Computed values

Q: What does r2SCAN ΔSCF on r2SCAN+rVV10 geometries give for a surface Ir atom (bonded to O and 9 Ir, and to Cl of the adsorbate; 1.2 Å below the adsorbate-free surface's top heavy atom) beside reacted SOCl2 (split into ClOS (on Ir and O) and Cl (on Ir)) on Ir(111), with a quarter layer of O in fcc hollows (2×2) (coverage 0.98 per nm²) (remark: other products may be lower)?
A: The Ir 4f7/2 core-level binding energy relative to EF (calibrated against one experimental peak) is 60.69 eV, the Ir 4f7/2 BE shift from the substrate signal is -0.12 eV, the initial-state part of BE(Ir 4f7/2) − BE(substrate Ir 4f7/2) is -0.08 eV and the ΔBE_final(Ir 4f7/2) vs. substrate peak is -0.04 eV.